LaNaS$_2$ (Fd$\bar{3}$m); PBEsol, Reuss's bound at 300 K; B$_R$ (300 K, PBEsol): 39 GPa